DFT results

At the DFT-r2SCAN level, the Be_B–C_B center in hexagonal boron nitride (using measured cell parameters, net charge 0) (remark: such values missed their lab check, which had only other elements) shows a boron 1s initial-state core-level shift (CLS) in binding energy with respect to the pristine crystal, for the one atom with the lower value among 2 inequivalent types 2.2 Å from the center of the defect of -0.07 eV, an initial-state chemical shift of the boron 1s binding energy, referenced to the perfect lattice, for the atom with the higher value of 2 distinct kinds lying 2.2 Å from the centre of the defect of 0.29 eV, a boron 1s initial-state core-level shift (CLS) in binding energy with respect to the pristine crystal, for the one atom with the lower value among 2 inequivalent types 3.3 Å from the center of the defect of -0.59 eV, an initial-state B 1s core-level binding energy shift relative to the pristine crystal, averaged over 2 atoms at 3.3 Å from the defect center (higher value of 2 inequivalent site types at that distance) of 0.57 eV, a B 1s binding energy shift relative to defect-free bulk in the initial-state approximation (single atom 3.4 Å from the defect centre) of -0.59 eV and a boron 1s initial-state core-level shift (CLS) in binding energy with respect to the pristine crystal, for the one atom with the lower value among 2 inequivalent types 3.8 Å from the center of the defect of -0.68 eV.